Relaxed structures from a DFT study of O on Si's site at the single Shockley stacking fault (3,1) on (0001) in SiC (P63mc); 4H polytype

They can include metastable forms, forms that only their symmetry keeps from distorting, and reference structures, such as a clean host or a free molecule. Many lattices were held, and may come from another functional. Learned potentials proposed many of the starting structures, and made any amorphous part.

A periodic cell with the fault and a point defect at one site (144 C, 1 O and 143 Si atoms), relaxed in r2SCAN:
288
Lattice="9.2277 -5.3276 0 0 10.6552 0 -1.538 -0.8879 30.2142" pbc="T T T"
Si 9.227 -5.328 -0.001
Si 4.613 -2.664 -0.001
Si 7.689 -2.664 -0.001
Si 3.075 0 -0.002
Si 6.151 0 -0.002
Si 9.227 0 -0.002
Si 1.537 2.664 -0.002
Si 4.613 2.664 -0.002
Si 7.689 2.664 -0.002
Si 3.075 5.328 -0.002
Si 6.151 5.327 -0.002
Si 1.537 7.991 -0.002
C 4.613 -2.664 1.892
C 7.689 -2.664 1.892
C -0.002 0 1.892
C 3.075 0 1.891
C 6.151 0 1.891
C 1.537 2.664 1.892
C 4.613 2.664 1.892
C 7.688 2.664 1.892
C -0.001 5.328 1.892
C 3.075 5.328 1.892
C 6.151 5.328 1.891
C 1.536 7.991 1.891
Si 7.688 -4.44 2.515
Si 3.075 -1.776 2.514
Si 6.151 -1.776 2.515
Si 1.537 0.888 2.514
Si 4.613 0.888 2.514
Si 7.689 0.888 2.515
Si -0.001 3.552 2.515
Si 3.075 3.552 2.514
Si 6.15 3.552 2.515
Si 1.536 6.215 2.515
Si 4.613 6.215 2.515
Si -0.002 8.879 2.515
C 7.687 -4.439 4.403
C 3.074 -1.777 4.4
C 6.15 -1.776 4.401
C 1.536 0.888 4.4
C 4.613 0.888 4.4
C 7.689 0.889 4.402
C -0.002 3.552 4.403
C 3.074 3.553 4.401
C 6.15 3.553 4.403
C 1.536 6.216 4.403
C 4.612 6.215 4.402
C -0.003 8.879 4.401
Si 6.148 -3.551 5.033
Si 1.536 -0.889 5.029
Si 4.612 -0.888 5.031
Si 7.687 -0.887 5.033
Si -0.002 1.776 5.031
Si 3.075 1.777 5.029
Si 6.151 1.777 5.032
Si 1.536 4.44 5.033
Si 4.611 4.439 5.034
Si 7.688 4.44 5.033
Si -0.002 7.104 5.034
Si 3.074 7.102 5.032
C 6.146 -3.55 6.927
C 1.536 -0.889 6.92
C 4.61 -0.887 6.922
C 7.685 -0.885 6.926
C -0.002 1.776 6.924
C 3.076 1.777 6.919
C 6.153 1.778 6.923
C 1.534 4.44 6.928
C 4.61 4.438 6.93
C 7.687 4.442 6.927
C -0.001 7.107 6.93
C 3.074 7.101 6.923
Si 7.685 -4.436 7.545
Si 3.073 -1.779 7.544
Si 1.541 0.885 7.535
Si 4.615 0.89 7.544
Si -0.006 3.553 7.546
Si 6.145 -1.773 7.551
Si 7.688 0.891 7.553
Si 3.071 3.548 7.551
Si 6.15 3.551 7.552
Si 1.536 6.216 7.552
Si 4.609 6.214 7.553
Si 0 8.884 7.551
C 7.684 -4.432 9.431
C 3.072 -1.783 9.424
C 6.142 -1.77 9.439
C 1.549 0.881 9.422
C 4.618 0.894 9.424
C 7.691 0.895 9.443
C 3.065 3.542 9.444
C -0.01 3.552 9.432
C 6.15 3.552 9.44
C 1.536 6.216 9.44
C 4.608 6.21 9.443
C 0.002 8.892 9.444
Si 0.011 0.027 10.044
Si 1.519 2.64 10.044
Si 4.605 -2.666 10.072
Si 7.676 -2.657 10.065
Si 3.089 -0.008 10.068
Si 6.149 0.008 10.072
Si 4.611 2.658 10.069
Si 7.695 2.676 10.071
Si 0 5.327 10.067
Si 3.068 5.316 10.071
Si 6.152 5.327 10.067
Si 1.541 7.996 10.069
C 3.251 -0.101 11.898
C 0.038 0.139 11.948
C 1.436 2.562 11.948
C 4.611 -2.694 11.967
C 7.659 -2.647 11.961
C 6.176 0.018 11.967
C 4.618 2.656 11.964
C 7.726 2.711 11.966
C 0.009 5.32 11.962
C 3.052 5.272 11.966
C 6.162 5.323 11.962
C 1.547 7.991 11.963
O 1.258 1.048 12.436
Si 7.673 -4.402 12.596
Si 3.08 -1.781 12.597
Si 6.133 -1.765 12.587
Si 4.62 0.887 12.597
Si 7.713 0.91 12.589
Si -0.041 3.547 12.596
Si 3.05 3.468 12.597
Si 6.159 3.555 12.59
Si 1.539 6.208 12.59
Si 4.606 6.185 12.589
Si 0.06 8.944 12.597
C 7.685 -4.432 14.478
C 3.08 -1.785 14.484
C 6.146 -1.772 14.477
C 4.624 0.889 14.484
C 7.697 0.895 14.476
C 3.07 3.538 14.477
C -0.008 3.552 14.478
C 6.156 3.552 14.477
C 1.539 6.212 14.477
C 4.611 6.206 14.476
C 0.009 8.891 14.477
C 1.536 0.889 14.687
Si 6.145 -3.549 15.103
Si 1.549 -0.9 15.108
Si 4.612 -0.887 15.108
Si 7.684 -0.883 15.103
Si -0.014 1.784 15.113
Si 3.092 1.773 15.108
Si 6.157 1.778 15.106
Si 1.534 4.435 15.101
Si 4.613 4.433 15.1
Si 7.692 4.445 15.102
Si 0.006 7.108 15.1
Si 3.077 7.098 15.105
C 6.148 -3.55 16.991
C 1.541 -0.894 17.007
C 4.613 -0.888 16.995
C 7.687 -0.885 16.991
C -0.009 1.782 17.007
C 3.083 1.777 17.007
C 6.156 1.778 16.994
C 1.537 4.438 16.99
C 4.613 4.437 16.99
C 7.691 4.442 16.99
C 0.002 7.105 16.99
C 3.076 7.1 16.993
Si 4.612 -2.664 17.624
Si 7.683 -2.66 17.628
Si 0.001 0.001 17.624
Si 3.077 0 17.628
Si 6.151 0.002 17.624
Si 1.537 2.663 17.624
Si 4.62 2.665 17.628
Si 7.692 2.666 17.622
Si -0.001 5.328 17.62
Si 3.076 5.325 17.622
Si 6.151 5.328 17.62
Si 1.54 7.986 17.628
C 4.613 -2.664 19.517
C 7.687 -2.661 19.52
C 0 0 19.518
C 3.077 0 19.52
C 6.152 0.001 19.517
C 1.538 2.664 19.518
C 4.617 2.665 19.52
C 7.691 2.665 19.515
C 0 5.328 19.514
C 3.076 5.326 19.515
C 6.152 5.328 19.514
C 1.539 7.989 19.52
Si 6.151 -3.551 20.146
Si 1.538 -0.888 20.146
Si 4.614 -0.888 20.147
Si 7.689 -0.886 20.146
Si -0.001 1.777 20.145
Si 3.077 1.777 20.146
Si 6.154 1.777 20.146
Si 1.538 4.44 20.145
Si 4.615 4.44 20.146
Si 7.69 4.44 20.145
Si 0 7.103 20.146
Si 3.077 7.102 20.146
C 6.152 -3.552 22.039
C 1.538 -0.888 22.039
C 4.615 -0.888 22.039
C 7.69 -0.887 22.039
C 0 1.776 22.038
C 3.076 1.776 22.039
C 6.153 1.776 22.039
C 1.538 4.44 22.038
C 4.614 4.44 22.038
C 7.69 4.44 22.038
C 0 7.103 22.039
C 3.077 7.103 22.039
Si 4.614 -2.664 22.663
Si 7.69 -2.664 22.662
Si 0 0 22.662
Si 3.076 0 22.662
Si 6.152 0 22.663
Si 1.538 2.664 22.662
Si 4.614 2.664 22.662
Si 7.69 2.664 22.662
Si 0 5.328 22.663
Si 3.076 5.328 22.662
Si 6.152 5.328 22.663
Si 1.538 7.991 22.662
C 4.614 -2.664 24.55
C 7.69 -2.664 24.549
C 0 0 24.549
C 3.076 0 24.549
C 6.152 0 24.549
C 1.538 2.664 24.549
C 4.614 2.664 24.549
C 7.69 2.664 24.549
C 0 5.327 24.549
C 3.076 5.327 24.549
C 6.152 5.328 24.549
C 1.538 7.991 24.549
Si 7.69 -4.44 25.179
Si 3.076 -1.776 25.179
Si 6.152 -1.776 25.18
Si 1.538 0.888 25.179
Si 4.614 0.888 25.179
Si 7.69 0.888 25.18
Si 0 3.552 25.179
Si 3.076 3.551 25.179
Si 6.152 3.552 25.18
Si 1.538 6.215 25.18
Si 4.614 6.215 25.18
Si 0 8.879 25.179
C 7.689 -4.44 27.073
C 3.075 -1.776 27.073
C 6.151 -1.776 27.073
C 1.538 0.888 27.073
C 4.614 0.888 27.073
C 7.689 0.888 27.073
C 0 3.551 27.072
C 3.075 3.551 27.072
C 6.151 3.552 27.073
C 1.538 6.215 27.073
C 4.613 6.215 27.073
C 0 8.879 27.073
Si 4.613 -2.664 27.696
Si 7.689 -2.664 27.696
Si 0 0 27.696
Si 3.076 0 27.695
Si 6.151 0 27.696
Si 1.537 2.664 27.696
Si 4.613 2.664 27.696
Si 7.689 2.664 27.696
Si 0 5.327 27.696
Si 3.075 5.327 27.696
Si 6.151 5.327 27.696
Si 1.538 7.991 27.696
C 4.613 -2.664 29.583
C 7.689 -2.664 29.582
C -0.001 0 29.583
C 3.075 0 29.582
C 6.151 0 29.582
C 1.537 2.664 29.582
C 4.613 2.664 29.582
C 7.689 2.664 29.582
C -0.001 5.327 29.582
C 3.075 5.327 29.582
C 6.151 5.327 29.582
C 1.537 7.991 29.582

A periodic cell with the fault and a point defect at one site (144 C, 1 O and 143 Si atoms), relaxed in r2SCAN:
288
Lattice="9.2277 -5.3276 0 0 10.6552 0 -1.538 -0.8879 30.2142" pbc="T T T"
Si 3.076 -0.013 -0.002
Si 6.152 -0.013 -0.002
Si 4.614 2.651 -0.003
Si 0 5.315 -0.003
Si 3.076 5.314 -0.003
Si 6.152 5.314 -0.003
Si 4.614 7.977 -0.002
Si 0 10.642 -0.003
C 4.614 -2.673 1.892
C 7.69 -2.673 1.891
C 0 -0.008 1.891
C 3.076 -0.008 1.891
C 6.152 -0.008 1.891
C 1.538 2.656 1.891
C 4.614 2.656 1.891
C 7.689 2.656 1.891
C 0 5.319 1.891
C 3.076 5.319 1.891
C 6.152 5.319 1.891
C 1.538 7.983 1.891
Si 7.69 -4.447 2.516
Si 3.076 -1.784 2.516
Si 6.152 -1.784 2.516
Si 1.538 0.881 2.516
Si 4.614 0.881 2.516
Si 7.69 0.881 2.516
Si 0 3.544 2.516
Si 3.076 3.544 2.516
Si 6.152 3.544 2.516
Si 1.538 6.208 2.516
Si 4.614 6.208 2.516
Si 0 8.872 2.516
C 7.69 -4.443 4.404
C 3.076 -1.779 4.403
C 6.152 -1.779 4.404
C 1.538 0.885 4.404
C 4.614 0.885 4.404
C 7.69 0.885 4.404
C 0 3.549 4.404
C 3.076 3.549 4.404
C 6.152 3.549 4.404
C 1.538 6.213 4.404
C 4.614 6.213 4.404
C 0 8.876 4.403
Si 6.152 -3.554 5.036
Si 1.538 -0.89 5.035
Si 4.614 -0.89 5.035
Si 7.69 -0.89 5.036
Si 0 1.774 5.035
Si 3.076 1.774 5.036
Si 6.152 1.774 5.036
Si 1.538 4.438 5.036
Si 4.614 4.438 5.036
Si 7.69 4.438 5.036
Si 0 7.101 5.036
Si 3.076 7.101 5.035
C 6.152 -3.549 6.93
C 1.538 -0.885 6.929
C 4.614 -0.885 6.929
C 7.69 -0.885 6.93
C 0 1.779 6.929
C 3.076 1.779 6.929
C 6.152 1.779 6.93
C 1.538 4.442 6.93
C 4.614 4.443 6.93
C 7.69 4.442 6.93
C 0 7.107 6.93
C 3.076 7.106 6.929
Si 7.69 -4.436 7.555
Si 3.076 -1.772 7.554
Si 6.152 -1.772 7.554
Si 1.538 0.891 7.554
Si 4.614 0.891 7.554
Si 7.69 0.892 7.555
Si 0 3.555 7.554
Si 3.076 3.555 7.554
Si 6.152 3.555 7.555
Si 1.538 6.219 7.554
Si 4.614 6.22 7.554
Si 0.001 8.883 7.555
C 7.69 -4.431 9.443
C 3.077 -1.767 9.442
C 6.152 -1.767 9.442
C 1.539 0.896 9.442
C 4.615 0.896 9.442
C 7.691 0.896 9.442
C 0 3.559 9.442
C 3.077 3.56 9.442
C 6.153 3.559 9.442
C 1.539 6.224 9.442
C 4.615 6.224 9.442
C 0.001 8.888 9.442
Si 4.614 -2.654 10.075
Si 7.689 -2.654 10.075
Si 0.001 0.009 10.075
Si 3.077 0.009 10.074
Si 6.152 0.009 10.074
Si 1.538 2.672 10.074
Si 4.615 2.672 10.074
Si 7.692 2.673 10.075
Si 0.001 5.336 10.073
Si 3.077 5.336 10.073
Si 6.152 5.336 10.073
Si 1.539 8.001 10.074
C 4.614 -2.649 11.969
C 7.688 -2.649 11.97
C 0.001 0.015 11.969
C 3.077 0.014 11.969
C 6.153 0.015 11.969
C 1.538 2.677 11.967
C 4.615 2.676 11.967
C 7.693 2.678 11.97
C 0.002 5.341 11.966
C 3.077 5.34 11.966
C 6.151 5.341 11.966
C 1.54 8.007 11.969
Si 7.688 -4.426 12.592
Si 3.077 -1.76 12.596
Si 6.149 -1.759 12.597
Si 1.539 0.902 12.594
Si 4.614 0.902 12.595
Si 7.693 0.902 12.592
Si 0 3.566 12.592
Si 3.077 3.564 12.591
Si 6.153 3.566 12.592
Si 1.539 6.231 12.59
Si 4.614 6.23 12.59
Si 0.004 8.896 12.598
C 7.686 -4.422 14.478
C 3.077 -1.755 14.488
C 6.147 -1.753 14.49
C 1.54 0.907 14.484
C 4.613 0.907 14.484
C 7.695 0.906 14.478
C 0 3.568 14.479
C 3.076 3.569 14.478
C 6.153 3.569 14.479
C 1.54 6.236 14.476
C 4.613 6.236 14.476
C 0.007 8.902 14.49
Si 6.149 -3.532 15.107
Si 1.546 -0.863 15.124
Si 4.607 -0.863 15.124
Si 7.691 -0.869 15.108
Si -0.003 1.791 15.103
Si 3.077 1.796 15.109
Si 6.156 1.791 15.103
Si 1.539 4.461 15.1
Si 4.613 4.46 15.1
Si 7.69 4.458 15.108
Si 0.004 7.123 15.107
Si 3.076 7.123 15.107
C 6.147 -3.528 16.994
C 1.554 -0.854 17.027
C 4.6 -0.854 17.027
C 7.693 -0.869 16.996
C -0.004 1.788 16.985
C 3.077 1.812 17.012
C 6.157 1.788 16.985
C 1.541 4.468 16.981
C 4.612 4.468 16.981
C 7.688 4.459 16.996
C 0.006 7.127 16.994
C 3.077 7.128 16.995
Si 4.61 -2.639 17.63
Si 7.69 -2.647 17.622
Si -0.002 0.018 17.629
Si 6.155 0.018 17.629
Si 1.53 2.695 17.621
Si 4.623 2.695 17.621
Si 7.69 2.68 17.622
Si 0.005 5.348 17.622
Si 3.076 5.349 17.616
Si 6.148 5.348 17.622
Si 1.543 8.016 17.63
Si 3.077 0.07 17.687
C 7.671 -2.654 19.514
C 4.605 -2.64 19.523
C -0.005 0.006 19.522
C 6.159 0.006 19.522
C 7.71 2.674 19.514
C 1.359 2.772 19.45
C 4.795 2.772 19.45
C 3.077 5.35 19.508
C 0.002 5.354 19.515
C 6.152 5.354 19.515
C 1.55 8.014 19.523
C 3.077 0.049 19.658
Si 6.143 -3.537 20.145
Si 7.7 -0.882 20.141
Si -0.017 1.775 20.141
Si 6.171 1.775 20.141
Si 7.681 4.445 20.141
Si 1.55 4.456 20.14
Si 4.604 4.456 20.14
Si 0.011 7.118 20.145
Si 3.077 7.116 20.149
Si 1.515 -0.88 20.182
Si 4.639 -0.88 20.182
O 3.076 1.474 20.355
C 6.15 -3.572 22.038
C 7.695 -0.906 22.036
C 3.076 1.656 21.963
C -0.014 1.751 22.028
C 6.167 1.751 22.028
C 1.545 4.419 22.028
C 4.608 4.418 22.028
C 7.686 4.421 22.036
C 0.003 7.083 22.038
C 3.077 7.087 22.043
C 1.522 -0.92 22.061
C 4.631 -0.92 22.061
Si 1.534 2.626 22.596
Si 4.619 2.625 22.596
Si 4.62 -2.693 22.671
Si 7.687 -2.682 22.658
Si 3.076 -0.074 22.677
Si -0.01 -0.019 22.668
Si 6.163 -0.019 22.668
Si 7.694 2.645 22.658
Si 0.005 5.305 22.656
Si 3.077 5.307 22.659
Si 6.148 5.305 22.656
Si 1.534 7.962 22.671
C 7.69 -2.686 24.545
C 1.552 2.63 24.506
C 4.6 2.629 24.506
C 7.69 2.641 24.545
C 0.004 5.304 24.544
C 3.076 5.306 24.545
C 6.149 5.305 24.543
C 4.615 -2.688 24.555
C -0.004 -0.021 24.551
C 3.076 -0.028 24.552
C 6.157 -0.021 24.55
C 1.537 7.967 24.555
Si 7.687 -4.462 25.178
Si 3.076 -1.804 25.186
Si 6.154 -1.797 25.18
Si 1.538 0.865 25.17
Si 4.615 0.865 25.17
Si 7.694 0.866 25.178
Si 0.008 3.525 25.16
Si 3.076 3.525 25.158
Si 6.145 3.525 25.16
Si 1.539 6.191 25.18
Si 4.613 6.191 25.18
Si -0.002 8.858 25.18
C 7.688 -4.459 27.07
C 3.076 -1.795 27.075
C 6.153 -1.794 27.072
C 1.538 0.87 27.065
C 4.614 0.87 27.065
C 7.692 0.868 27.07
C 0.005 3.53 27.059
C 3.076 3.531 27.058
C 6.147 3.53 27.059
C 1.539 6.196 27.071
C 4.614 6.196 27.071
C -0.001 8.861 27.072
Si 4.615 -2.683 27.696
Si 7.692 -2.682 27.691
Si 0 -0.017 27.693
Si 3.076 -0.017 27.692
Si 6.153 -0.017 27.693
Si 1.54 2.645 27.689
Si 4.612 2.645 27.689
Si 7.688 2.645 27.691
Si 0.002 5.307 27.691
Si 3.076 5.307 27.691
Si 6.15 5.307 27.691
Si 1.537 7.973 27.696
C 4.614 -2.678 29.582
C 7.691 -2.677 29.579
C 0 -0.013 29.58
C 3.076 -0.013 29.58
C 6.152 -0.013 29.58
C 1.539 2.65 29.578
C 4.613 2.65 29.578
C 7.688 2.651 29.579
C 0 5.312 29.579
C 3.076 5.312 29.579
C 6.152 5.312 29.579
C 1.538 7.977 29.582
Si 6.153 -3.565 30.211
Si 0.001 1.763 30.211
Si 6.151 1.763 30.211
Si -0.001 7.09 30.211

A periodic cell with the fault and a point defect at one site (144 C, 1 O and 143 Si atoms), relaxed in r2SCAN:
288
Lattice="9.2277 -5.3276 0 0 10.6552 0 -1.538 -0.8879 30.2142" pbc="T T T"
Si 7.69 -2.665 0.002
Si 3.076 -0.001 0.001
Si 6.152 -0.001 0.001
Si 1.537 2.663 0.001
Si 4.614 2.663 0
Si 7.689 2.663 0
Si -0.001 5.327 0.001
Si 3.076 5.327 0.001
Si 6.151 5.327 0.001
Si 1.537 7.991 0.002
Si 4.614 7.99 0.001
Si -0.001 10.654 0.001
C 4.614 -2.665 1.894
C 7.69 -2.665 1.895
C -0.001 -0.001 1.894
C 3.076 -0.001 1.894
C 6.152 -0.001 1.894
C 1.538 2.663 1.894
C 4.614 2.663 1.894
C 7.69 2.663 1.894
C 0 5.327 1.894
C 3.076 5.327 1.894
C 6.152 5.327 1.894
C 1.538 7.991 1.894
Si 7.689 -4.441 2.518
Si 3.076 -1.777 2.518
Si 6.151 -1.777 2.517
Si 1.538 0.887 2.517
Si 4.613 0.887 2.517
Si 7.689 0.887 2.517
Si 0 3.551 2.518
Si 3.076 3.551 2.517
Si 6.151 3.551 2.517
Si 1.538 6.215 2.517
Si 4.614 6.215 2.517
Si 0 8.878 2.518
C 7.689 -4.441 4.405
C 3.075 -1.777 4.405
C 6.151 -1.777 4.404
C 1.537 0.887 4.404
C 4.613 0.887 4.404
C 7.689 0.887 4.404
C -0.001 3.551 4.405
C 3.075 3.551 4.404
C 6.151 3.551 4.404
C 1.537 6.214 4.404
C 4.613 6.214 4.404
C -0.001 8.878 4.404
Si 6.151 -3.553 5.035
Si 1.537 -0.889 5.035
Si 4.613 -0.889 5.035
Si 7.689 -0.889 5.035
Si -0.001 1.775 5.035
Si 3.075 1.775 5.035
Si 6.151 1.775 5.035
Si 1.537 4.439 5.035
Si 4.613 4.439 5.035
Si 7.689 4.439 5.035
Si -0.001 7.102 5.035
Si 3.075 7.102 5.035
C 6.151 -3.553 6.928
C 1.537 -0.889 6.928
C 4.613 -0.889 6.928
C 7.689 -0.889 6.928
C -0.001 1.775 6.928
C 3.075 1.775 6.928
C 6.151 1.775 6.928
C 1.537 4.438 6.928
C 4.613 4.439 6.928
C 7.689 4.438 6.928
C -0.001 7.102 6.928
C 3.075 7.102 6.928
Si 7.689 -4.441 7.552
Si 3.075 -1.777 7.551
Si 6.151 -1.777 7.551
Si 1.537 0.887 7.551
Si 4.613 0.887 7.551
Si 7.689 0.887 7.551
Si -0.001 3.55 7.551
Si 3.075 3.55 7.551
Si 6.151 3.55 7.551
Si 1.537 6.214 7.551
Si 4.613 6.214 7.551
Si -0.001 8.878 7.552
C 7.689 -4.441 9.439
C 3.075 -1.777 9.438
C 6.151 -1.777 9.438
C 1.537 0.887 9.438
C 4.613 0.886 9.438
C 7.69 0.887 9.438
C -0.001 3.55 9.438
C 3.075 3.551 9.438
C 6.151 3.551 9.438
C 1.537 6.214 9.438
C 4.613 6.215 9.438
C -0.001 8.878 9.439
Si 4.613 -2.664 10.069
Si 7.689 -2.665 10.07
Si -0.001 -0.001 10.069
Si 3.075 -0.001 10.068
Si 6.152 -0.001 10.068
Si 1.537 2.662 10.068
Si 4.613 2.663 10.068
Si 7.689 2.662 10.068
Si 0 5.326 10.069
Si 3.075 5.327 10.068
Si 6.151 5.326 10.068
Si 1.537 7.99 10.07
C 4.613 -2.663 11.962
C 7.688 -2.665 11.964
C -0.002 -0.002 11.963
C 3.075 -0.002 11.961
C 6.152 -0.001 11.961
C 1.536 2.663 11.961
C 4.613 2.663 11.96
C 7.689 2.662 11.961
C 0.001 5.326 11.962
C 3.076 5.327 11.961
C 6.15 5.327 11.961
C 1.537 7.99 11.964
Si 7.687 -4.442 12.587
Si 3.075 -1.777 12.587
Si 6.15 -1.776 12.588
Si 1.537 0.887 12.584
Si 4.614 0.886 12.582
Si 7.691 0.886 12.584
Si -0.001 3.55 12.587
Si 3.075 3.551 12.582
Si 6.151 3.55 12.584
Si 1.538 6.213 12.587
Si 4.613 6.216 12.585
Si -0.002 8.877 12.587
C 7.686 -4.442 14.475
C 3.074 -1.776 14.475
C 6.149 -1.774 14.477
C 1.538 0.887 14.472
C 4.615 0.887 14.468
C 7.693 0.886 14.47
C -0.001 3.549 14.475
C 3.076 3.553 14.468
C 6.15 3.55 14.47
C 1.539 6.212 14.477
C 4.614 6.218 14.471
C -0.003 8.876 14.475
Si 6.149 -3.55 15.102
Si 1.534 -0.889 15.096
Si 4.61 -0.885 15.101
Si 7.689 -0.888 15.101
Si -0.003 1.772 15.096
Si 3.081 1.778 15.087
Si 6.154 1.773 15.094
Si 1.539 4.434 15.101
Si 4.613 4.442 15.094
Si 7.685 4.436 15.1
Si 0.001 7.1 15.102
Si 3.076 7.102 15.101
C 6.149 -3.545 16.992
C 1.531 -0.887 16.983
C 4.605 -0.878 16.995
C 7.69 -0.888 16.99
C -0.003 1.768 16.982
C 3.09 1.784 16.975
C 6.158 1.77 16.974
C 1.542 4.426 16.995
C 4.612 4.448 16.974
C 7.682 4.435 16.989
C 0.004 7.097 16.992
C 3.076 7.104 16.99
Si 4.608 -2.652 17.621
Si 7.692 -2.663 17.617
Si -0.011 -0.007 17.616
Si 3.06 0.024 17.596
Si 6.151 0.006 17.618
Si 1.55 2.637 17.596
Si 4.632 2.674 17.621
Si 7.69 2.656 17.621
Si 0.007 5.316 17.621
Si 3.081 5.324 17.618
Si 6.146 5.331 17.621
Si 1.54 7.992 17.617
C 4.792 2.767 19.45
C 7.703 -2.658 19.511
C 4.593 -2.607 19.516
C -0.027 -0.016 19.511
C 6.158 0.01 19.512
C 2.975 0.104 19.501
C 1.577 2.525 19.501
C 7.72 2.647 19.515
C 0.038 5.281 19.516
C 3.087 5.328 19.513
C 6.153 5.361 19.515
C 1.55 8 19.511
O 2.801 1.615 19.989
Si 6.148 -3.519 20.143
Si 7.698 -0.89 20.143
Si 6.162 1.78 20.146
Si 4.622 4.447 20.146
Si 7.675 4.431 20.141
Si 0.026 7.083 20.142
Si 3.079 7.111 20.143
Si 1.499 -0.884 20.153
Si 4.59 -0.803 20.153
Si -0.015 1.739 20.153
Si 1.6 4.376 20.153
C 6.151 -3.542 22.036
C 1.531 -0.891 22.04
C 4.609 -0.875 22.038
C 7.69 -0.887 22.037
C -0.006 1.771 22.04
C 6.164 1.777 22.036
C 1.546 4.429 22.038
C 4.622 4.449 22.037
C 7.689 4.439 22.037
C 0.008 7.098 22.035
C 3.077 7.103 22.037
C 3.073 1.774 22.237
Si 4.63 2.673 22.636
Si 4.612 -2.658 22.657
Si 7.686 -2.66 22.663
Si -0.004 -0.002 22.668
Si 3.069 -0.015 22.673
Si 6.153 0.007 22.663
Si 1.522 2.666 22.672
Si 7.696 2.663 22.66
Si 0.004 5.324 22.657
Si 3.083 5.325 22.663
Si 6.154 5.333 22.66
Si 1.539 7.987 22.663
C 4.613 -2.662 24.547
C 6.152 0.001 24.549
C 4.619 2.667 24.548
C 7.694 2.664 24.548
C 0.001 5.326 24.547
C 3.077 5.327 24.549
C 6.154 5.331 24.548
C 7.688 -2.662 24.55
C -0.001 -0.001 24.553
C 3.073 -0.009 24.566
C 1.529 2.665 24.565
C 1.538 7.989 24.55
Si 7.689 -4.438 25.182
Si 3.075 -1.783 25.187
Si 6.15 -1.775 25.18
Si 1.536 0.886 25.186
Si 4.614 0.89 25.178
Si 7.691 0.888 25.178
Si -0.006 3.555 25.187
Si 3.078 3.55 25.178
Si 6.157 3.554 25.178
Si 1.538 6.213 25.18
Si 4.615 6.216 25.178
Si 0.001 8.878 25.182
C 7.69 -4.439 27.075
C 3.076 -1.779 27.079
C 6.151 -1.776 27.074
C 1.537 0.887 27.078
C 4.613 0.888 27.073
C 7.69 0.888 27.072
C -0.003 3.553 27.079
C 3.076 3.551 27.073
C 6.153 3.552 27.073
C 1.537 6.214 27.074
C 4.614 6.215 27.073
C 0.001 8.879 27.075
Si 4.614 -2.665 27.699
Si 7.688 -2.664 27.699
Si -0.001 -0.001 27.699
Si 3.076 -0.001 27.698
Si 6.151 0 27.696
Si 1.537 2.664 27.698
Si 4.614 2.664 27.696
Si 7.69 2.663 27.697
Si -0.001 5.328 27.699
Si 3.076 5.327 27.696
Si 6.152 5.328 27.697
Si 1.537 7.99 27.699
C 4.614 -2.665 29.586
C 7.689 -2.664 29.586
C -0.001 -0.001 29.586
C 3.076 -0.001 29.585
C 6.152 -0.001 29.584
C 1.537 2.664 29.585
C 4.614 2.663 29.584
C 7.689 2.663 29.584
C -0.001 5.327 29.585
C 3.076 5.327 29.584
C 6.151 5.327 29.584
C 1.537 7.99 29.586
